Calculated properties

crystal & case & method & remark & ΔE$_B$(O 1s) w.r.t. perfect bulk (initial-state approx., 1 atom, 1.3 Å from defect center) [eV] & ΔE$_B$(O 1s) w.r.t. perfect bulk (initial-state approx., 1 atom, 1.4 Å from defect center) [eV] & ΔE$_B$(O 1s) w.r.t. perfect bulk (initial-state approx., 1 atom, 2.4 Å from defect center) [eV] & ΔE$_B$(O 1s) w.r.t. perfect bulk (initial-state approx., 1 atom, 2.6 Å from defect center) [eV] & ΔE$_B$(O 1s) w.r.t. perfect bulk (initial-state approx., 1 atom, 2.7 Å from defect center) [eV] & ΔE$_B$(O 1s) w.r.t. perfect bulk (initial-state approx., 1 atom, 2.8 Å from defect center) [eV] \\
\hline
monoclinic hafnia & substitutional Ta on the Hf site complexed with substitutional Ca on the Hf site, charge -1 & DFT-r2SCAN & such values missed their lab check & -0.21 & 0.04 & 0.35 & -0.88 & -0.11 & -0.48 \\